DFT results

Sb2Te3, recoiling Te atom, tetradymite structure, bonded to 3 Sb, 140-atom cell at 0 K, at r2SCAN+rVV10's lattice, kicked along [0.93 -1 0.07 -0.01], 36° from pointing at a bonded neighbour, on a line that passes 1.8 Å from the Sb atom 2.4 Å ahead | r²SCAN molecular dynamics (remark: not checked against measurements) | displacement threshold Td for residual damage of any type: 7.93 eV | displacement threshold Td for generating any Frenkel pair: 7.93 eV
WSe2, recoiling W atom, 2H polytype, bonded to 6 Se, 150-atom cell at 0 K, at r2SCAN+rVV10's lattice, kicked along [-1 0.5 0.5 0.29], 24° from pointing at a bonded neighbour, on a line that passes 1.0 Å from the Se atom 2.3 Å ahead | r²SCAN molecular dynamics (remark: not checked against measurements) | displacement threshold Td for residual damage of any type: 34.2 eV | displacement threshold Td for generating any Frenkel pair: 34.2 eV
tungsten(IV) sulfide, knocked-on sulfur atom, 2H stacking, PKA with 3 bonded W, 150-atom cell, 0 K, lattice from r2SCAN+rVV10, launched along [0.7 0.3 -1 0.48] (31° from a bonded neighbour), path 0.8 Å from the S atom 4.4 Å in front | r²SCAN molecular dynamics (remark: not checked against measurements) | displacement threshold Td for residual damage of any type: 53.8 eV | displacement threshold Td for generating any Frenkel pair: 53.8 eV
aluminum(III) oxide, knocked-on aluminum atom, corundum lattice, 190-atom box at 0 K, struck atom with 6 bonds to O, knock-on direction tilted roughly 3° from [0001̄], 61° from heading straight at a bonded atom, Al atom 3.8 Å ahead lying 0.2 Å off the initial line of flight | r²SCAN molecular dynamics (remark: this method missed its lab check in oxides) | displacement threshold Td for residual damage of any type: 15.0 eV